DFT results

crystal  space group  case  method  remark  mean phonon-defect scattering rate (0.5 THz) [ns⁻¹]  mean phonon-defect scattering rate (1.5 THz) [ns⁻¹]
ZnInGaO4 (zinc indium gallium oxide)  R3m  lithium-for-gallium substitution, ordered model, q = -2, n_def = 1×10²⁰ cm⁻³, without phonon-carrier scattering  r2SCAN + T-matrix and Boltzmann transport  this method missed its lab check on dopants that give free carriers; the defect's scattering is probably a little low; the real, disordered material conducts heat much less well  0.041  4.3